When the (112) face of β-CdP$_{2}$ is calculated with r2SCAN, the specific surface energy is 0.67 J/m². When the (101) face of Ti$_{4}$VSi$_{3}$ [I4/mcm] is calculated with r2SCAN, the specific surface energy is 2.31 J/m². When the (0001) face of Mg$_{6}$CdIn [P-6m2] is calculated with r2SCAN, the specific surface energy is 0.53 J/m². When the (010) face of Na$_{3}$NbO$_{4}$ [C2/m] is calculated with r2SCAN+rVV10, the specific surface energy is 0.93 J/m². We ran r2SCAN+rVV10 on the (101) face of In$_{6}$Se$_{7}$ [P2$_{1}$/m] and found that its specific surface energy is 0.42 J/m². When the (10-13) face of Sc$_{2}$Zr$_{3}$N$_{4}$ [P-3m1] is calculated with r2SCAN, the specific surface energy is 1.45 J/m². We ran r2SCAN on the (11-1) face of Ba$_{3}$Mo$_{2}$O$_{8}$ [C2/c] (remark: perhaps lowered by a distortion) and found that its specific surface energy is 0.50 J/m². When the (1-11) surface of Bi24OsSb7S48 [P1] is calculated with r2SCAN+rVV10, the specific surface energy is 0.44 J/m².